First-principles data

r2SCAN with HSE06 band edges gives gadolinium incorporated on the aluminum sublattice in κ-alumina (at (0.17, 0.03, 0), Wyckoff 4a) a N_unpaired (excluding 4f, q = +1) of 1 and a N_unpaired (excluding 4f, q = 0) of 0.00. r2SCAN with HSE06 band edges gives promethium incorporated on the magnesium sublattice in alpha-magnesium pyrovanadate (space group P21/c) (site multiplicity 4, Wyckoff letter e, coordinates 0.31 0.11 0.18) (remark: further charges may be stable) a N_unpaired (excluding 4f, q = +1) of 0.00 and a N_unpaired (excluding 4f, q = 0) of 1. r2SCAN with HSE06 band edges predicts that promethium incorporated on the copper sublattice in tetragonal BaCuSeF (space group P4/nmm) has a N_unpaired (excluding 4f, q = +2) of 0.00, a N_unpaired (excluding 4f, q = +1) of 1, a N_unpaired (excluding 4f, q = 0) of 0.00, a N_unpaired (excluding 4f, q = -1) of 1 and a N_unpaired (excluding 4f, q = -2) of 0.00. r2SCAN with HSE06 band edges gives promethium incorporated on the silver sublattice in trigonal AgAsTeO6 (space group P-31c) (remark: further charges may be stable) a N_unpaired (excluding 4f, q = +2) of 0.00 and a N_unpaired (excluding 4f, q = +1) of 1. r2SCAN with HSE06 band edges gives zirconium incorporated on the terbium sublattice in monoclinic terbium holmium sulfide (TbHo3S6) (space group P21/m) (remark: further charges may be stable) a N_unpaired (excluding 4f, q = +1) of 0.00 and a N_unpaired (excluding 4f, q = 0) of 1. r2SCAN+rVV10 with HSE06 band edges predicts that a zinc-on-thulium antisite in orthorhombic cesium thulium zinc selenide (CsTmZnSe3) (space group Cmcm) has a N_unpaired (excluding 4f, q = +1) of 0.00, a N_unpaired (excluding 4f, q = 0) of 1 and a N_unpaired (excluding 4f, q = -1) of 0.00. r2SCAN+rVV10 with HSE06 band edges gives gadolinium incorporated on the molybdenum sublattice in 2H-molybdenum disulfide (remark: further charges may be stable) a N_unpaired (excluding 4f, q = 0) of 1. r2SCAN with HSE06 band edges predicts that praseodymium incorporated on the strontium sublattice in double perovskite strontium magnesium molybdate (space group I4/m) (remark: further charges may be stable; Its formation energy is below zero at every Fermi level, so either the crystal takes up this defect in bulk, or a competing phase that would limit it isn't listed) has a N_unpaired (excluding 4f, q = +1) of 0.00 and a N_unpaired (excluding 4f, q = 0) of 1. r2SCAN with HSE06 band edges predicts that a thulium-on-rubidium antisite in rhombohedral rubidium thulium oxide (RbTmO2) (space group R-3m) (remark: further charges may be stable) has a N_unpaired (excluding 4f, q = +2) of 0.00 and a N_unpaired (excluding 4f, q = +1) of 1. r2SCAN+rVV10 with HSE06 band edges gives samarium incorporated on the aluminum sublattice in wurtzite aluminum antimonide a N_unpaired (excluding 4f, q = 0) of 0.00 and a N_unpaired (excluding 4f, q = -1) of 1. r2SCAN with HSE06 band edges gives neodymium incorporated on the lanthanum sublattice in orthorhombic La4SiO8 (space group Pnma) (crystallographic site 4c, frac. coords. [0.01, 0.25, 0.01]) (remark: further charges may be stable) a N_unpaired (excluding 4f, q = 0) of 0.00, a N_unpaired (excluding 4f, q = -1) of 1 and a N_unpaired (excluding 4f, q = -2) of 0.00. r2SCAN with HSE06 band edges predicts that thulium incorporated on the magnesium sublattice in olivine-type Mg2SnS4 (crystallographic site 4c, frac. coords. [0.23, 0.25, 0.5]) (remark: further charges may be stable) has a N_unpaired (excluding 4f, q = +1) of 0.00 and a N_unpaired (excluding 4f, q = 0) of 1. r2SCAN+rVV10 with HSE06 band edges predicts that magnesium incorporated on the samarium sublattice in rhombohedral sodium samarium selenide (NaSmSe2) (space group R-3m) has a N_unpaired (excluding 4f, q = +1) of 0.00, a N_unpaired (excluding 4f, q = 0) of 1 and a N_unpaired (excluding 4f, q = -1) of 0.00. r2SCAN with HSE06 band edges predicts that terbium incorporated on the copper sublattice in monoclinic copper niobium oxide (CuNbO3) (space group C2/m) (at (x, y, z) = (0, 0.15, 0), Wyckoff 4g) (remark: further charges may be stable) has a N_unpaired (excluding 4f, q = +2) of 0.00 and a N_unpaired (excluding 4f, q = +1) of 1. r2SCAN with HSE06 band edges gives gadolinium incorporated on the barium sublattice in rhombohedral BaAl2O(BO3)2 (space group R32) a N_unpaired (excluding 4f, q = +1) of 0.00, a N_unpaired (excluding 4f, q = 0) of 1 and a N_unpaired (excluding 4f, q = -1) of 0.00. r2SCAN with HSE06 band edges predicts that a praseodymium vacancy in triclinic NaPr(SeO4)2 (space group P-1) has a N_unpaired (excluding 4f, q = +3) of 0.00, a N_unpaired (excluding 4f, q = +1) of 0.00, a N_unpaired (excluding 4f, q = 0) of 1, a N_unpaired (excluding 4f, q = -2) of 1 and a N_unpaired (excluding 4f, q = -3) of 0.00.